| crystal | case | functional | remark | result |
|---|---|---|---|---|
| wurtzite CoO(0001) with 5.7 bridging OH per nm² (a model of cobalt's native oxide) | reaction Ru(EtCp)2 → C14H17Ru* + H* (by C-H scission, and then H2O leaves to the gas; Ru(EtCp)2 = bis(ethylcyclopentadienyl)ruthenium) at a full inhibitor layer of aniline (bound by aniline + OH* → C6H6N* + H2O; 3.6 per nm²), less one molecule per cell,, 1.40 nm² cell, gas at 10 Pa | transition-state theory on rev-vdW-DF2//r²SCAN+rVV10 | not checked against measurements; an unconfirmed saddle; other bonds change too; the reference layer relaxed to a lower form; this method nearly closes the oxide's gap; with estimated vibrations | log kb (base 10, backward reaction, s⁻¹) at 250 °C 9.9 |
| a-HfO2 with a surface OH coverage of 6.7 per nm² | reaction [C2H5O]* + HfI4 → I* + [C2H5O]HfI3 at a full inhibitor layer of ethanol (bound by EtOH + OH* → C2H5O* + H2O; 5.9 per nm²), cell footprint 1.19 nm², gas pressure set to 10 Pa | transition-state theory on HSE06-D3(BJ)//r²SCAN+rVV10 | not checked against measurements; from a constrained structure, not a true saddle; in the adsorbed product the ligand only bridges to the surface; one patch of a glass that a learned potential made; the products lie above the transition state; with estimated vibrations | log kb (base 10, backward reaction, s⁻¹) at 250 °C 10.5 |
| pristine Co(0001) | reaction Hf(NMe2)4 → C8H23HfN4* + H* (by C-H scission; Hf(NMe2)4 = tetrakis(dimethylamido)hafnium) at a full inhibitor layer of acetic acid (bound by AcOH → C2H3O2* + ½ H2; 6.8 per nm²), less one molecule per cell,, cell footprint 1.47 nm², gas pressure set to 10 Pa | transition-state theory on optB88-vdW//r²SCAN+rVV10 | not checked against measurements; a product has no bond to the surface, and might desorb; an unconfirmed saddle; with estimated vibrations | log kb (base 10, backward reaction, s⁻¹) at 250 °C 7.0 |
| a-Al2O3 with a surface OH coverage of 7.2 per nm² | reaction B2H6 → B2H6* (in which its B-H bond parts), cell footprint 1.11 nm², gas pressure set to 10 Pa | transition-state theory on r²SCAN+rVV10 | this method missed its lab check on sticking probabilities; one patch of a glass that a learned potential made; other bonds change too; the slab has a lower form; with estimated vibrations | log kb (base 10, backward reaction, s⁻¹) at 250 °C 4.5 |
| clean TiN(100) surface | reaction Ru(dmbd)(CO)3 → Ru(dmbd)(CO)2* + CO* (Ru(dmbd)(CO)3 = tricarbonyl(2,3-dimethylbutadiene)ruthenium) at a full inhibitor layer of butanal (bound by butanal → C4H7O* + ½ H2; 5.6 per nm²), less one molecule per cell,, cell footprint 1.78 nm², gas pressure set to 10 Pa | transition-state theory on rev-vdW-DF2//r²SCAN+rVV10 | not checked against measurements; a higher saddle may lie on the way; a spectator ligand has slipped on or left its metal; a structure isn't fully relaxed; from a constrained structure, not a true saddle; with estimated vibrations | log kb (base 10, backward reaction, s⁻¹) at 250 °C 10.8 |
| NH2/NH-terminated amorphous Si3N4 (4.3 NH2/nm², 4.3 NH/nm²) | reaction N-H* + Mo(NMe2)4 → N-Mo(NMe2)3* + HNMe2 (Mo(NMe2)4 = tetrakis(dimethylamido)molybdenum), cell footprint 1.16 nm², gas pressure set to 10 Pa | transition-state theory on optB88-vdW//r²SCAN+rVV10 | r2SCAN+rVV10 missed its lab check on sticking probabilities; a structure isn't fully relaxed; its edge-sharing tetrahedra may be unusually reactive; one patch of a glass that a learned potential made; the slab has a lower form | log kb (base 10, backward reaction, s⁻¹) at 250 °C 12.2 |
| Cu2O(100) with a bridging OH density of 5.6 nm⁻², as a model of the native oxide on Cu | reaction O-H* + MoOCl4 → O-MoOCl3* + HCl, cell footprint 1.43 nm², gas pressure set to 10 Pa | transition-state theory on HSE06-D3(BJ)//r²SCAN+rVV10 | r2SCAN+rVV10 missed its lab check on sticking probabilities; a spin crossing wasn't calculated; its electronic state is in doubt; with estimated vibrations | log kb (base 10, backward reaction, s⁻¹) at 250 °C 12.0; decadic logarithm of the reaction probability per incident molecule at 250 °C 0.0 |
| pristine W(110) | reaction Mo(C6H6)2 → C12H11Mo* + H* (by C-H scission) at a full inhibitor layer of butanethiol (bound by BuSH → C4H9* + S* + ½ H2; 2.7 per nm²), less one molecule per cell,, cell footprint 1.48 nm², gas pressure set to 10 Pa | transition-state theory on optB88-vdW//r²SCAN+rVV10 | not checked against measurements; a higher saddle may lie on the way; a spectator ligand has slipped on or left its metal; an unconfirmed saddle; other bonds change too; the inhibitors move aside, over an unknown barrier; with estimated vibrations | log kb (base 10, backward reaction, s⁻¹) at 250 °C 6.2 |